Calculated properties

## ZnTaNO₂ in I4/mcm
PBEsol results
V/N: 11 Å³/atom

## Ga₂V₂O₇ in C2/m, (1 1 0) slab, 9.7-Å-thick slab
r2SCAN+rVV10 results
ionisation energy: 4.7 eV

## Sc5SnBi4 in I4/m
PBEsol results
formation enthalpy: -0.7 eV per atom

## Ag₂AlAsS₄ in P1, Heᵢ×, 32 atoms per supercell
PBEsol+D3(BJ) results
theoretical widest DOS gap near the Fermi level E_F: 1.393 eV
theoretical E_gap (HOMO-LUMO): 1.393 eV

## YClBr₂ in C2/m, Te_Br, sublattice concentration 1/16
rVV10 results
total spin magnetic moment of the cell: 1 μ_B
largest on-site spin moment: 0.580 μ_B

## Ba3Pd7In2 in C2/m, Zn substituting for In, 1 in 6
PET-OMAD-S (machine-learned potential) results
ΔE_sub: -0.1 eV

## Ca₃Y in P4/nmm, V_Ca× (site 1 of 3), 32-atom supercell, Ca-rich conditions
PBEsol results
defect formation enthalpy ΔH_f: 1.2 eV

## MnNi₅ in P6̄2m, (101̄0) slab, 11.1-Å-thick slab
PBEsol results
theoretical band gap E_g: 0.0 eV